Simulation summary

According to r²SCAN, the 13 O atoms (those within 4 Å of the defect) at an O vacancy holding one H (charge -1; as H on metal; the missing O was bonded to 2 In, 1 Ga and 1 Zn; nearest metals Zn at 1.6 Å, Ga at 2.2 Å, In at 2.4 Å, Ga at 3.1 Å and In at 3.3 Å) in InGaZnO4 with an amorphous structure (remark: not checked against measurements; a learned potential made the glass; metals trap two of the electrons, and in HSE06 such forms are almost never as stable as charge +1; without the cell's charged background, about 0.2 eV higher per unit of positive charge) has a mean initial-state O 1s binding-energy shift (relative to the same atoms without the defect) of 0.09 eV.